RbNdSe2(10-14) (R-3m) on top of AgInTe2(110) (I-42d) / r2SCAN+rVV10 / work of separation: 0.389 J/m^2 / shortest interfacial contact distance: 2.67 Å / dipole-induced potential shift at the interface: -0.919 eV
SnO/In2Se3-oct heterobilayer / HSE06 with r2SCAN's spin-orbit shift / calculated band gap Eg of In2Se3-oct: 1.50 eV / calculated band gap Eg of SnO: 3.96 eV
Cd4OS3 in Pmn21, No. 31, (010) facet / r²SCAN / surface energy γ: 0.48 J/m^2
BaTiO3(010) (Amm2)/HfO2(110) (Fm-3m) interface / r2SCAN+rVV10 with HSE06 band edges / valence band step from HfO2 to BaTiO3: -0.422 eV / conduction band step from HfO2 to BaTiO3: -2.34 eV
V(100) (Im-3m) on top of NaBr(100) (Fm-3m) / r2SCAN+rVV10 / shortest interfacial contact distance: 2.92 Å / dipole-induced potential shift at the interface: 1.69 eV
Cmcm NiB(010) on Cmcm NbB(010) / r2SCAN+rVV10 / work of separation: 4.41 J/m^2 / shortest interfacial contact distance: 2.07 Å / work function difference (NiB minus NbB): 1.09 eV
Zr2Ge in I4/mcm, No. 140 / r²SCAN / in-plane strain ε at the optimal symmetry-retaining epitaxial match with diamond(001): 24.5 % / minimal coincident interface area with diamond(001) within 2% mismatch: 184 Å² / in-plane strain for the best simple symmetry-conserving match to (001)-oriented diamond: 24.5 % / epitaxial strain on diamond(001) (best simple lattice match): 6.9 %
CaGa4O7(20-1) (C2/c)/BN(0001) (P63/mmc) interface, lattice match 2 / r2SCAN+rVV10 with HSE06 band edges / valence band step from BN to CaGa4O7: -1.14 eV / conduction band step from BN to CaGa4O7: -2.17 eV
Ni(111) coating on scheelite-type SrMoO4(001) / r2SCAN+rVV10 / interfacial distance: 1.66 Å
BeTe(110) (F-43m) on top of GaP(110) (F-43m) / r2SCAN+rVV10 / work of separation: 1.63 J/m^2 / shortest interfacial contact distance: 2.13 Å / dipole-induced potential shift at the interface: -0.173 eV
Ta3SiN4 in Pm-3m / r²SCAN / shear modulus G: 86 GPa / modulus of elasticity: 236 GPa
InS(010) (Pnnm)/BaCu4S3(011) (Cmcm) interface / r2SCAN+rVV10 with HSE06 band edges / valence band step from BaCu4S3 to InS: -0.932 eV / conduction band step from BaCu4S3 to InS: 0.0894 eV
In(001) (I4/mmm) on top of NbB2(11-20) (P6/mmm), lattice match 3 / r2SCAN+rVV10 / work of separation: 2.00 J/m^2 / shortest interfacial contact distance: 2.39 Å / work function difference (In minus NbB2): -0.779 eV
I4/m Zr5Te4(100) on Pm-3m MgPd(110) / r2SCAN+rVV10 / work of separation: 0.880 J/m^2 / shortest interfacial contact distance: 2.58 Å / work function difference (Zr5Te4 minus MgPd): -0.684 eV
Mo0.25W0.75Se2/MoSeS heterobilayer / r2SCAN+rVV10 with HSE06 band edges / conduction band step from MoSeS to Mo0.25W0.75Se2: 0.731 eV
ZnGaPS in R3m / HSE / calculated Eg: 2.78 eV